HSE06 gives ordered TlBr0.8I0.2 [#12] a computed band gap of 2.8 eV.
r2SCAN gives MgGa2Se4 [P-42m] a formation energy of -0.9 eV/atom.
PBEsol+U predicts that CrTlIO6 [#5] (120° spiral magnetic order) has a largest spin moment on one atom of 1.737 μB and an energy relative to the parallel start of -11.48 meV per Cr atom.
LAK gives Ir3ZrY2 [#123] (biaxial ε∥ = -2%, (001) plane) (remark: doubtful) a density of states within about 0.2 eV of the Fermi level of 0.328 states/eV per atom.
EAM (force field) gives Cu6Co [#12] (remark: without LO-TO splitting) a highest zone-center phonon of 282 cm-1.
MACE-MPA-0 (machine-learned potential) gives HfGd2N2S2 [#139] a volume of 17 Å³/atom.
r2SCAN gives Sr4PbO5 [I4/mmm] a volume of 17 Å³/atom.
LDA gives ordered Cd0.75Hg0.25Te [#221] a volume of 26 Å³/atom.
PBEsol+DMFT predicts that FePd7 [Fm-3m] (+1.5% biaxial strain in the (110) plane) has a largest lasting moment of a d shell in the paramagnet of 3.144 μB and a largest instantaneous moment of a d shell of 3.233 μB.
PET-MAD-S 1.6 (machine-learned potential) gives SnGe3STeSe2 [#39] (remark: doubtful: the cell's symmetry or starting geometry may have kept it from a lower structure) a formation energy of -0.2 eV/atom.
PBEsol gives Zr2FeSi3 [P63/mmc] a density of states within about 0.4 eV of the Fermi level of 0.668 states/eV per atom.
MS0 predicts that Sn2TiO6 [#149] (remark: doubtful: it includes the strain energy of another functional's geometry) has an energy relative to the P-31m order with 67% unlike pairs of -45.08 meV/atom.